Computed values

We ran rev-vdW-DF2//r²SCAN+rVV10 on the reaction P(SiH3)3(g) → P(SiH3)2* + SiH3* (dissociative adsorption; P(SiH3)2 goes to the Ge adatom and SiH3 to the Ge rest atom) at an adatom and the nearest rest atom (bare Ge and bare Ge) on clean germanium (111) surface with a 2×2 array of adatoms (1.66 nm² cell) (remark: r2SCAN+rVV10 missed its lab check on barriers) and found that its activation barrier relative to the adsorbed state is 0.32 eV, its apparent activation energy (TS relative to the separated reactants) is -0.26 eV, its activation energy of the reverse reaction is 0.94 eV and its E<sub>a</sub>,overall (largest energy increase from any state to a later one) is 0.32 eV.
We ran DFT-r2SCAN on Sc-substituted polar orthorhombic Hf<sub>0.5</sub>Zr<sub>0.5</sub>O<sub>2</sub> with Sc on 12.5% of cation sites and 3.12% of the O sites vacant to compensate it ((111) film at 0% biaxial strain, one quasi-random Hf14Zr14Sc4O62 cell, uniform polarization reversal with the polar and spacer layers swapping roles) (remark: not checked against measurements) and found that its ferroelectric switching barrier is 38.1 meV per formula unit, its energy of the polarization-reversed state with respect to the starting state, for a fixed dopant arrangement is 26.4 meV per formula unit and its P<sub>s</sub> along c (ΔP/2) is 39.4 μC cm⁻².
We ran optB88-vdW//rev-vdW-DF2 on the surface reaction Ti(C<sub>6</sub>H<sub>6</sub>)<sub>2</sub>_ads → Ti(C<sub>6</sub>H<sub>6</sub>)_ads + C<sub>6</sub>H<sub>6</sub>_ads at the N/Ti-terminated (100) surface of TiN (remark: this method puts whole depositions too far uphill) and found that its reaction energy at infinite separation of the adsorbed species is 0.05 eV.
We ran harmonic transition-state theory on optB88-vdW//rev-vdW-DF2 on the elementary step AlH(CH<sub>3</sub>)<sub>2</sub>Cl* → Al(CH<sub>3</sub>)<sub>2</sub>Cl* + H* on the Al/Cu-terminated η2-CuAl(001) surface, with cell axes ordered b < c < a (remark: the same calculation in rev-vdW-DF2 missed its lab check on barriers) and found that its decadic logarithm of the forward rate coefficient in s⁻¹ at 200 °C is 5.9, its decadic logarithm of the forward rate coefficient in s⁻¹ at 300 °C is 6.9, its decadic logarithm of the forward rate coefficient in s⁻¹ at 400 °C is 7.7 and its 300 °C reverse rate constant per site at unit coverages, log10(k/s⁻¹) is 8.4.
When an O atom (bonded to 3 In and 1 Ga; 2.82 Å from the defect) at an O vacancy (charge +2; the missing O was bonded to 4 In; nearest metals In at 2.3 Å, In at 2.4 Å, In at 2.6 Å, In at 2.7 Å and Ga at 3.3 Å) in amorphous In-Ga-Zn oxide (In:Ga:Zn = 3:2:1) is calculated with LAK on r²SCAN geometries (remark: such values missed their lab check; a learned potential made the glass; the structure isn't a minimum in HSE06), the ¹⁷O C_Q is 1.97 MHz.
When the gas-phase oxidative addition of CH<sub>4</sub> to the iridium complex Ir(hfac)(CO)<sub>2</sub>, yielding IrH(hfac)(CH<sub>3</sub>)(CO)<sub>2</sub> (hfac: hexafluoroacetylacetonate) is calculated with ωB97X-D3(BJ), the activation entropy at 298 K and 1 bar relative to the separated reactants on the singlet surface is -118.8 J/(mol K) and the vibrational zero-point component of Δ‡H on the singlet PES referenced to the separated reactants is -4.8 kJ/mol.
We ran DFT-HSE06 on Mg on Ga's site with added H near the interface of amorphous Al2O3 on amorphous InGaZnO4 (2.3 Å into the amorphous InGaZnO4 from interface 1) (remark: one site in one model; a metastable level; includes a wider rearrangement of the stack; involves a charge at which the stack's own anions bond to each other; this method missed its lab check) and found that its +2/+1 trap level above the valence band edge of amorphous InGaZnO<sub>4</sub> is 1.92 eV.
We ran DFT-HSE06 on a vanadium atom occupying a titanium lattice site in rutile TiO<sub>2</sub> in P4<sub>2</sub>/mnm, tetragonal (charge -1, spin 1, about D2h symmetry, nucleus: O with 2 Ti at 1.91 to 1.93 Å and 1 V at 2.00 Å, 2.0 Å from the atom with the most spin, mean of 2 alike) and found that its atomic p spin population ρ<sub>p</sub> (PAW sphere) is -0.010 electrons.
When Ge on Zn's site in zinc-blende ZnSe in F-43m (neutral) is calculated with DFT-r2SCAN, the on-site IFC of Ge (isotropic) is 6.4 eV/Å².
We ran B3LYP-D4/C-PCM on the first transition state in the aqueous cleavage of the Ge-O bond of Ge(GeH3)2(OH)-OGeH3 (a cluster model of germanium's native oxide) by F⁻ (3 further explicit waters, etchant at 1 mol/L, associative path; at this point: Ge-F forms) and found that its Ge–O(leaving group) distance is 1.843 angstrom, its imaginary frequency magnitude is 52 cm^-1, its forming Ge–F bond distance is 2.579 angstrom and its angle between the forming bond and the leaving-group bond is 167 °.
When the reaction RuCp2(g) + 8/3 HCHO(g) → Ru(s) + 5 C2H2(g) + 8/3 CO(g) + 8/3 H2(g) is calculated with ωB97M-V with measured sublimation enthalpies (remark: this method missed its lab check), the enthalpy of reaction at 298 K is 9.70 eV.
When a single Ta adatom on W(100) is calculated with transition-state theory on PBEsol with r²SCAN+rVV10's prefactor (remark: the same calculation in r2SCAN+rVV10 missed its lab check on barriers), the rate constant k<sub>hop</sub>(25 °C) per path, second easiest direction is 1.1e-18 s⁻¹, the rate constant k<sub>hop</sub>(100 °C) per path, second easiest direction is 1.4e-12 s⁻¹, the rate constant k<sub>hop</sub>(250 °C) per path, second easiest direction is 1.3e-05 s⁻¹ and the rate constant k<sub>hop</sub>(400 °C) per path, second easiest direction is 0.096 s⁻¹.
We ran PBEsol ΔSCF on r²SCAN+rVV10 geometries on an N atom (in C6H18HfN3; bonded to 2 C and Hf; one of 2 alike) of the adsorbed product of the step Hf(NMe2)4 → Hf(NMe2)3* + NMe2* on adsorbate-free Pt(111) (coverage 0.94 per nm²) (remark: not checked against measurements; the program warned about the relaxation's electronic state; the product may have lower forms) and found that its N 1s CLS (reference: N bonded to 2 C and Hf in gaseous Hf(NMe2)4, adsorbate-free surface WF added) is 0.39 eV.
When the N<sub>O</sub>–Zn<sub>Ga</sub> center in β-Ga<sub>2</sub>O<sub>3</sub> (charge +3, spin 1/2, on the Ga site with 4 O at a mean 1.84 Å and the O site with 3 Ga at a mean 1.91 Å, about Cs symmetry, nucleus: O with 3 Ga at 1.81 to 1.95 Å, 3.04 Å from the atom with the most spin) is calculated with PBEsol on HSE06 geometries, the Fermi contact hyperfine coupling a<sub>iso</sub> of ¹⁷O is -5.84 MHz, the ¹⁷O dipolar hyperfine coupling T (A∥ = a<sub>iso</sub> + 2T) is -2.75 MHz, the oxygen-17 quadrupole coupling constant (QCC) is 6.50 MHz and the atomic spin population (Voronoi partitioning) is 0.014 electrons.
When a C atom (in a molecule with no bond to the surface; bonded to 3 H and C; one of 2 alike) of intact adsorbed Hf(MeCp)2Me(OMe) on amorphous SiO2 with 4.1 OH per nm² (coverage 0.69 per nm²) is calculated with HSE06 ΔSCF on r²SCAN+rVV10 geometries (remark: not checked against measurements; one small patch, and a learned potential made the glass; the surface is metastable, as it has a lower form), the core-level C 1s binding-energy shift (relative to C bonded to 3 H and C in gaseous Hf(MeCp)2Me(OMe)) is -0.07 eV.
When the reaction Al(CH<sub>3</sub>)<sub>2</sub>Cl* → Al(CH<sub>3</sub>)Cl* + CH<sub>3</sub>* on Al/Sc-terminated Al<sub>3</sub>Sc(111) precovered with 3.0 (Cp) per nm² (2.03 nm² cell) is calculated with harmonic transition-state theory on rev-vdW-DF2 (remark: this method missed its lab check on clean surfaces' barriers; the surface itself rearranges; may include a further rebuilding of the surface; may be too fast, as any rise to the separated fragments isn't counted), the decadic logarithm of the forward rate coefficient in s⁻¹ at 200 °C is 3.1, the decadic logarithm of the forward rate coefficient in s⁻¹ at 300 °C is 4.6 and the decadic logarithm of the forward rate coefficient in s⁻¹ at 400 °C is 5.7.